Simulation summary

Task: estimate the ωB97M(2) with measured sublimation enthalpies result for the reaction Ru(dmbd)(CO)3(g) + 5/4 CH3OH(g) → Ru(s) + 5/4 dmbd(g) + 3/2 CO2(g) + 5/4 HCHO(g) (dmbd: 2,3-dimethylbutadiene) (remark: the same calculation in ωB97M-V missed its lab check).
Answer: enthalpy of reaction at 298 K 0.96 eV

Q: What does ωB97M-V with measured sublimation enthalpies give for the reaction Mo(CH2CHCH2)Cp(CO)2(g) + 3 H2(g) → Mo(s) + 4 C2H4(g) + 2 CO(g) (remark: this method missed its lab check)?
A: The enthalpy of reaction at 298 K is 0.84 eV.

Task: estimate the CCSD(T) with measured sublimation enthalpies result for the reaction Rh(CH2CHCH2)3(g) + 3/2 CH3CH(CH3)OH(g) → Rh(s) + 3/2 CH3C(CH3)O(g) + 3 CH3CHCH2(g).
Answer: enthalpy of reaction at 298 K -1.03 eV

Task: estimate the CCSD(T) with measured sublimation enthalpies result for the overall reaction IrF<sub>6</sub> (g) + 3H<sub>2</sub> (g) → Ir (s) + 6HF (g).
Answer: enthalpy of reaction at 298 K -7.90 eV